Simulation summary

Task: estimate the GGA-PBE result for a (10-10)-oriented FeS2Ti surface [P-3m1, no. 164] (5.8 Å slab).
Answer: total magnetic moment per atom 0.6 μ_B/atom

Task: estimate the DFT-LDA result for the neutral V(Hg) defect (site 2 of 3) in Cd3Hg3S2Se4 [P3m1, no. 156] (cell size N_atoms = 36) (remark: doubtful).
Answer: total spin moment m_s of the cell 0.450 μB and largest atomic spin magnetic moment 0.090 μB

Q: What does PBE+D3(BJ) give for the (010) surface of InGa2Al2As5 [Cm] (8.2 Å film)?
A: The electron affinity (EA) is 3.9 eV.

Task: estimate the GGA-PBE result for a (010)-oriented As2GaIn3P2 surface [Cm, no. 8] (6.2 Å slab) (remark: doubtful: it includes the strain energy of another functional's geometry).
Answer: E_surf 0.6 J/m²

Q: What does GGA-PBEsol give for Ba2Na3P3Sr [Amm2, no. 38]?
A: The bulk modulus B_0 is 38 GPa.

Q: What does GGA-PBE give for the neutral V(Ta) defect (site 1 of 4) in Ge6Sc5Ta5 [Pm, no. 6] (cell size N_atoms = 32)?
A: The electronic density of states near the Fermi level (within about 0.4 eV) is 0.642 states/eV per atom.

Q: What does r2SCAN meta-GGA give for a (11-20)-oriented AlIr surface [R-3m, no. 166] (8.4 Å slab) (remark: doubtful: it includes the strain energy of another functional's geometry)?
A: The E_surf is 2.2 J/m².

Q: What does GGA-PBEsol give for lanthanum tantalate (LaTaO4) [C2/m, no. 12]?
A: The shortest interatomic distance is 1.851 Å.

Q: What does AM05 give for GeMnPd [P-62m, no. 189]?
A: The calculated band gap is 0.0 eV.

Q: What does GGA-PBE give for a (111) slab of tungsten (W) (about 7 Å thick, with niobium in place of the outermost tungsten)?
A: The calculated band gap is 0.0 eV.

Q: What does GGA-PBE give for InAl2GaSb4 [Pmm2]?
A: The empirically predicted hardness H_V is 3.958 GPa, the polycrystalline longitudinal sound velocity is 4.094 km s⁻¹, the v_t (polycrystal) is 2.345 km s⁻¹ and the Debye temperature Θ_D from the average sound velocity is 245.3 K.

Task: estimate the GGA-PBE result for a (100)-oriented ordered PtGe0.5Si0.5 surface [Pmma, no. 51] (7.5 Å slab).
Answer: average nearest-neighbor distance ⟨d_NN⟩ 2.473 Å, slab thickness between the outermost nuclei 5.284 Å and shortest interatomic distance 2.468 Å

Task: estimate the MACE-MPA-0 (machine-learned potential) result for Ti2CoNiSi2 [Pmn21].
Answer: lowest optical phonon frequency at Γ (imaginary shown as negative) 118.8 cm⁻¹

Q: What does GGA-PBEsol give for the neutral V(Al) defect in S-Al2CuMg (vs. pure elements, 32 atoms/cell)?
A: The formation energy is 1.8 eV.

Q: What does PBE+D3(BJ) give for a neutral S interstitial in W2Mo2SSe7 [P3m1] (36-atom cell)?
A: The largest displacement of a host atom is 1.464 Å.

Task: estimate the MACE-MPA-0 (machine-learned potential) result for ScMo2Ga4 [I4/mmm] (remark: without LO-TO splitting).
Answer: highest Γ-point phonon frequency 262 cm⁻¹